First-principles data

Ru at an interstitial site in 4H-silicon carbide (spin state with total moment 0 μB for defect charge 0 and 1 μB for defect charge -1) was studied in r2SCAN (remark: one charge is never the lowest (negative U)), where its ΔQ (0/-1) equals 3.44 amu^½ Å and its maximum atomic displacement between charge states 0 and -1 equals 0.40 Å.